DFT results

## ordered Sn$_{0.5}$Si$_{0.125}$Ge$_{0.375}$ (R3m)
LDA results
density of states within about 0.2 eV of the Fermi level: 0.118 states/eV per atom

## CoSc2O (R-3m), -1% uniaxial strain along [0001]
SOGGA results
density of states within about 0.2 eV of the Fermi level: 0.663 states/eV per atom
mean Fermi velocity: 3.231 10⁵ m/s
energy relative to the unstrained cell: 0.791 meV/atom
uniaxial stress, positive in tension: -2.105 GPa

## Sc$_{2}$MoS (R-3m)
r²SCAN results
density of states within about 0.2 eV of the Fermi level: 0.689 states/eV per atom
mean Fermi velocity: 2.733 10⁵ m/s
spin polarisation near the Fermi level: -5.73 %
largest spin moment on one atom: 0.784 μB

## Mo$_{3}$Cr$_{2}$ (P4/mmm)
WC results
density of states within about 0.2 eV of the Fermi level: 0.654 states/eV per atom